Computed values

According to r2SCAN+rVV10, a surface Si atom (bonded to 3 Co and 3 Si, and to O of the adsorbate; level with the adsorbate-free surface's top heavy atom) beside intact adsorbed Si(OEt)4 on clean CoSi₂(111) with the surface stacking sequence Si/Co/Si (coverage 0.91 per nm²) has a shortest Si-Co bond distance of 2.26 angstrom, a maximum Si–Co bond length of 2.27 angstrom, a shortest Si–Si bond length of 2.56 angstrom, a d_max(Si–Si) of 2.61 angstrom and a distance from surface Si to the bonded O atom of the adsorbate of 1.83 angstrom.